[GW (G0W0@r2SCAN)] In2F3 [C2/m]: energy at which optical absorption first reaches 10 per micrometre = 3.741 eV, reflectance at 589 nm = 11.21 %, real part of the complex refractive index at 589 nm = 2.006, extinction coefficient at 589 nm = 0.000, real part of the complex refractive index at 193 nm = 1.413, extinction coefficient at 193 nm = 1.444